DFT results

* CsKPdI3Cl (Pm): r²SCAN+rVV10 (remark: doubtful: it includes the strain energy of another functional's geometry) energy of mixing from CsKPdCl4 and CsKPdI4 in the Pmmm structure 0.746 meV/atom